Computed values

r²SCAN predicts that CuSr2O3 in Immm (-1.5% uniaxial strain along [010]) has a maximum distance from Cu to its first-shell neighbors of 1.963 Å and an average strain perpendicular to the loading direction of 0.411 %. GGA-PBE predicts that CaCu3Zn2 in Cmmm (-1% biaxial strain in the (010) plane) has a maximum distance from Cu to its first-shell neighbors of 2.601 Å. GGA-PBE predicts that In3Cu5O4 in C2/m (at 5 GPa) has a maximum distance from Cu to its first-shell neighbors of 1.852 Å and a change in cell volume of -13.74 %. r²SCAN gives Cu5IrWTi3 in Amm2 (at 2 GPa) a maximum distance from Cu to its first-shell neighbors of 3.092 Å and a change in cell volume of -1.053 %. r²SCAN gives Cu3Se2 in Cmm2 a maximum distance from Cu to its first-shell neighbors of 2.641 Å. GGA-PBE predicts that Cu3CSe in Pmmm has a maximum distance from Cu to its first-shell neighbors of 2.004 Å. r²SCAN predicts that ZrCu in Cmcm (+3% biaxial strain in the (100) plane) has a maximum distance from Cu to its first-shell neighbors of 3.132 Å and a strain component in the direction normal to (100) of -3.228 %. GGA-PBEsol gives CuAgAs2S2 in Pmc2_1 (+1.6% uniaxial strain along [100]) a maximum distance from Cu to its first-shell neighbors of 2.412 Å and an average strain perpendicular to the loading direction of -0.555 %. r²SCAN predicts that Cu6ZnBi in Pmm2 (+2% biaxial strain in the (010) plane) has a maximum distance from Cu to its first-shell neighbors of 3.092 Å and a strain component in the direction normal to (010) of -3.114 %. GGA-PBEsol predicts that Al2CuNi in P2/m (-1% biaxial strain in the (001) plane) has a maximum distance from Cu to its first-shell neighbors of 2.709 Å and a strain component in the direction normal to (001) of 0.633 %. GGA-PBEsol predicts that GaCuPCl in I2_12_12_1 (+2% biaxial strain in the (100) plane) has a maximum distance from Cu to its first-shell neighbors of 2.203 Å and a strain component in the direction normal to (100) of -1.802 %. LDA predicts that Cu2Co3 in Immm (-0.8% uniaxial strain along [100]) has a maximum distance from Cu to its first-shell neighbors of 2.469 Å and an average strain perpendicular to the loading direction of 0.263 %. GGA-PBEsol gives Sn2NiCu5 in Amm2 a maximum distance from Cu to its first-shell neighbors of 2.918 Å. GGA-PBEsol gives SnCuAg2 in Pm (-1.2% biaxial strain in the (001) plane) a maximum distance from Cu to its first-shell neighbors of 3.101 Å and a strain component in the direction normal to (001) of 1.818 %. GGA-PBEsol gives TaCu3As2I2 in Cmm2 (remark: doubtful) a maximum distance from Cu to its first-shell neighbors of 3.041 Å. GGA-PBE gives Cu3Ni2 in C2/m (-2% biaxial strain in the (001) plane) a maximum distance from Cu to its first-shell neighbors of 2.597 Å and a strain component in the direction normal to (001) of 2.233 %. r²SCAN predicts that chalcostibite-type CuSbSe2 (+3% biaxial strain in the (001) plane) has a maximum distance from Cu to its first-shell neighbors of 2.442 Å and a strain component in the direction normal to (001) of -2.894 %. GGA-PBE gives AlCuAg in Imm2 (+1% uniaxial strain along [001]) a maximum distance from Cu to its first-shell neighbors of 3.222 Å and an average strain perpendicular to the loading direction of -0.416 %. r²SCAN predicts that Zr4AgCu in C2/m (+2.25% biaxial strain in the (010) plane) has a maximum distance from Cu to its first-shell neighbors of 3.337 Å and a strain component in the direction normal to (010) of -1.936 %. r²SCAN gives Cu3Ba2YO7 in Pmmm a maximum distance from Cu to its first-shell neighbors of 2.271 Å. GGA-PBEsol gives Sn3CuAu2 in C2/m (+1% uniaxial strain along [010]) a maximum distance from Cu to its first-shell neighbors of 2.743 Å and an average strain perpendicular to the loading direction of -0.424 %. r²SCAN gives AlCuNb2 in Pmmm (-1% biaxial strain in the (001) plane) a maximum distance from Cu to its first-shell neighbors of 2.806 Å and a strain component in the direction normal to (001) of 0.928 %. GGA-PBEsol predicts that Al4Cu3LiO8 in C2 (-0.5% biaxial strain in the (010) plane) has a maximum distance from Cu to its first-shell neighbors of 1.924 Å and a strain component in the direction normal to (010) of 0.605 %. GGA-PBEsol gives Al6CuNi5 in Cmmm a maximum distance from Cu to its first-shell neighbors of 2.520 Å. GGA-PBEsol gives Sn2Cu3Ni3 in Amm2 (+1.2% biaxial strain in the (001) plane) a maximum distance from Cu to its first-shell neighbors of 2.936 Å and a strain component in the direction normal to (001) of -1.175 %. GGA-PBE predicts that BaSrCu2O4 in Amm2 (-0.8% uniaxial strain along [100]) has a maximum distance from Cu to its first-shell neighbors of 2.019 Å and an average strain perpendicular to the loading direction of 0.198 %. LDA gives Ga3InCu4O8 in C2/m (+0.8% biaxial strain in the (001) plane) a maximum distance from Cu to its first-shell neighbors of 1.825 Å and a strain component in the direction normal to (001) of -0.862 %. GGA-PBEsol gives vesignieite BaH2Cu3V2O10 in C2/m (+1% biaxial strain in the (010) plane) a maximum distance from Cu to its first-shell neighbors of 1.990 Å and a strain component in the direction normal to (010) of -1.264 %. GGA-PBE predicts that SnCu6Ge in Pmm2 (+3% uniaxial strain along [001]) has a maximum distance from Cu to its first-shell neighbors of 2.986 Å and an average strain perpendicular to the loading direction of -1.097 %. LDA gives Cu3Ti-type SnCu3 (-1.5% biaxial strain in the (001) plane) a maximum distance from Cu to its first-shell neighbors of 3.017 Å and a strain component in the direction normal to (001) of 2.209 %. GGA-PBEsol predicts that Cu7Ni in C2/m (+1.2% biaxial strain in the (001) plane) has a maximum distance from Cu to its first-shell neighbors of 2.574 Å and a strain component in the direction normal to (001) of -0.863 %. GGA-PBEsol predicts that InCu2ScO4 in C2/m (+2% uniaxial strain along [001]) (remark: doubtful) has a maximum distance from Cu to its first-shell neighbors of 1.823 Å.